First-principles data

Cu2O(100) (native Cu oxide model, 5.6 bridging OH/nm²) vs. methylated a-SiO2 (SiOCH model, 2.8 Si-CH3/nm² and 1.4 OH/nm²), initial uptake of bis(ethylcyclopentadienyl)ruthenium after the inhibitor bis(dimethylamino)dimethylsilane (100 Pa; a layer with a one-molecule gap in each cell wherever it stays, which leaves SiOCH with none), partial pressure of the precursor: 10 Pa by transition-state theory on r²SCAN+rVV10 (no better than guessing on published processes) (remark: this method missed its lab check on sticking probabilities; first steps on ideal surfaces, not a film's selectivity; one patch of a glass that a learned potential made; the limits are for a further step that takes 1 s or no time; the slab may have a lower form; this approach missed its lab check on selectivity; uptake on SiOCH may be too high; uptake on oxidised Cu is rough) => lower bound of log10 of the oxidized-Cu-to-SiOCH uptake-rate ratio at 150 °C 11.1, upper limit of the base-10 logarithm of the uptake rate on oxidised copper relative to SiOCH at 150 °C 15.1
beta-Si3N4 in P63/m, interstitial N, net spin 1 μB at charge 0 and 0 μB at charge -1, in a metastable form at charge 0 by r²SCAN + one-dimensional multiphonon theory with HSE06 coupling (remark: such values missed their lab check badly, and real capture can be far faster) => σ_n (direct multiphonon, 300 K, q = 0) 3e-23 cm²
Sc-doped wurtzite AlN with Sc on 33.3% of cation sites, (0001) film, biaxial strain ε = -3%, one quasi-random cation arrangement in an Al32Sc16N48 cell by DFT-r2SCAN (remark: not checked against measurements) => √(C_33^D/ρ) 9.55 km s⁻¹
the gas-phase reaction Co(hfac)2 → Co(hfac) + hfac, hfac: hexafluoroacetylacetonato by ωB97M-V//PBE0-D3(BJ) (remark: not checked against measurements) => DH_298 (bond dissociation enthalpy) 450.2 kJ mol⁻¹, reaction Gibbs energy, Δ_rG, at T = 298 K and p = 1 bar 385 kJ mol⁻¹, reaction Gibbs energy, Δ_rG, at T = 500 K and p = 1 bar 338 kJ mol⁻¹, reaction Gibbs energy, Δ_rG, at T = 700 K and p = 1 bar 292 kJ mol⁻¹
N at the coincidence interface of Cu(111) with N-terminated WC-type TaN(0001), area per solute 0.66 nm², supercell with 4:3 surface cells, rotation angle 30°, in-plane strains in TaN of -0.6% and -0.6% by RPBE (remark: not checked against measurements; an idealized interface, with no sites tried inside the TaN) => segregation energy at the most stable site, relative to an interstitial site in bulk Cu (negative = favorable segregation) -0.11 eV
a-InGaZnO (In:Ga:Zn = 1:2:1), O atom (bonded to 3 Ga at 1.89 to 1.98 Å), quenched structure 3, no defects by LAK on r²SCAN geometries (remark: such values missed their lab check; a learned potential made the glass) => ¹⁷O quadrupole coupling C_Q (eQV_zz/h) 4.22 MHz
a-Ga2O3, O atom (bonded to 3 Ga; 1.67 Å from the defect) at interstitial H (charge -1; as a hydroxyl; nearest metals Ga at 2.4 Å, Ga at 2.7 Å, Ga at 2.8 Å, Ga at 2.9 Å and Ga at 3.1 Å) by LAK on r²SCAN geometries (remark: such values missed their lab check; a learned potential made the glass; metals trap two of the electrons, and in HSE06 such forms are almost never as stable as charge +1) => ¹⁷O quadrupole coupling C_Q (eQV_zz/h) 4.40 MHz
non-crystalline SiO2 with free OH at an areal density of 1.4 nm⁻², etch step (*O)3Si(OH) + HF(g) → (*O)2SiF(OH) + *OH (HF breaking the Si-O back bond, with a neighbouring group of the surface as the proton's relay), reaction site: Si, initial bonds to O: 1.62, 1.63, 1.65 and 1.66 Å, bond broken: 1.63 Å, cell area: 1.45 nm² by transition-state theory on HSE06-D3(BJ)//r²SCAN+rVV10 with a ωB97M-V cluster correction (remark: r2SCAN+rVV10 missed its lab check on barriers; one patch of a glass that a learned potential made; one site of one small amorphous model; other bonds change too; the surface is metastable, as it has a lower form) => log₁₀ of the barrier-crossing rate (s⁻¹ per free site) from the gas phase at 25 °C and 1 Torr -16.4, log₁₀ of the barrier-crossing rate (s⁻¹ per free site) from the gas phase at 250 °C and 1 Torr -8.5, log₁₀ of the barrier-crossing rate (s⁻¹ per free site) from the gas phase at 600 °C and 1 Torr -4.2, decadic logarithm of the barrier-crossing rate constant in s⁻¹ from the adsorbed state at 25 °C -11.7, decadic logarithm of the barrier-crossing rate constant in s⁻¹ from the adsorbed state at 250 °C -1.6, decadic logarithm of the barrier-crossing rate constant in s⁻¹ from the adsorbed state at 600 °C 3.7
ZnSe (zinc(II) selenide) in No. 216, coherent (111) twin boundary, rotation twin by HSE06 on r²SCAN geometries => electron potential energy discontinuity at the fault, positive if higher on the cation-face side 0.009 eV
reaction of H2O with SiH(GeH3)(SiH3)2 in water to give SiH(OH)(SiH3)2 and GeH4, un-ionized molecules at 1 M in pure water, without explicit solvation by PBE0-D3(BJ)/SMD//B3LYP-D4 (remark: checked against only a few measurements) => Gibbs free energy of reaction at 25 °C -28.9 kJ mol⁻¹
(0001) surface of rhenium carrying 3.8 Cl per nm² on the terrace, etch step *ReCl3 + *Cl → ReCl4(g) (the Re is an adatom, and takes Cl from the terrace), cell area 1.05 nm² by r²SCAN+rVV10 (remark: not checked against measurements; a higher saddle may lie on the way; a structure isn't fully relaxed; the path was followed in a higher electronic state) => E_act 0.76 eV, reverse barrier from the adsorbed products 0.33 eV
P42/mnm SnO2 containing 5.7×10²⁰ Sb atoms/cm³ in place of 2.08% of the Sn atoms, regularly spaced neutral dopants, constrained to the pristine r2SCAN cell, no SO coupling by LAK on r²SCAN geometries (remark: the same calculation in HSE06 missed its lab check) => m*_opt ∥ c (undoped host, rigid bands, same n) 0.309 m_e, optical effective mass perpendicular to the c axis (undoped host, rigid bands, same electron concentration) 0.376 m_e
structurally distorted (100)-oriented cubic TaN with a bare surface, surface N atom (bonded to 5 Ta, and to Si of the adsorbate; 0.6 Å below the adsorbate-free surface's top heavy atom) beside intact adsorbed SiH4, adsorbate coverage of 0.65 per nm² by PBEsol ΔSCF on r²SCAN+rVV10 geometries (remark: its lab check passed, but had no case like this; the thin slab distorts; the surface is metastable, as it has a lower form; the slab is probably too thin, so it may be 0.4 eV off; at best metastable, as a reacted form is lower) => N 1s BE (vs. E_F, one-point calibration to experiment) 398.15 eV, N 1s CLS relative to the substrate component -0.49 eV
gaseous TiF2Cl, name: chlorodifluorotitanium by binary-encounter-Bethe (BEB) theory on Hartree-Fock orbitals with an ωB97M-V threshold (remark: not checked against measurements; Hartree-Fock's electronic state may differ from DFT's; may be too high, from the shift of the highest orbital) => total electron-impact ionization cross section Q_ion(10 eV) 0.0783 Å², total electron-impact ionization cross section Q_ion(12 eV) 0.684 Å², total electron-impact ionization cross section Q_ion(15 eV) 1.61 Å², total electron-impact ionization cross section Q_ion(20 eV) 3.23 Å², total electron-impact ionization cross section Q_ion(30 eV) 5.79 Å², total electron-impact ionization cross section Q_ion(50 eV) 7.98 Å²
bare rutile TiO2(110), reaction SiMe3(NMe2) → SiMe3* + NMe2* (dissociative adsorption), 1.15 nm² cell by r²SCAN+rVV10 (remark: sensitive to the slab's thickness) => zero-point energy correction to the activation energy from the adsorbed state -0.03 eV, zero-point energy correction to the transition-state energy relative to the separated reactants -0.05 eV, zero-point correction to E_ads before reaction -0.01 eV, change in the product's energy relative to the separated reactants on including ZPE 0.00 eV
N dangling bond (backed by two Si) with added H near the interface of SiO2 on Si3N4 (model 2), 1.2 Å deep in a-Si3N4, measured from interface 2 by DFT-r2SCAN (remark: one site in one model; one charge is only metastable; the glass itself may hold the carrier; a lower structure may be missing; the same calculation in HSE06 missed its lab check) => Fermi level above the amorphous Si3N4 VBM at which charge states +2 and +1 have equal formation energy -0.29 eV